First-principles data

r2SCAN run on wurtzite AlN, calcium–silicon complex (CaAl–SiAl), charge 0, atom: Ca with 5 N at 2.18 to 2.95 Å, part of the defect finished: ground-state Bader charge of Ca = 1.40 e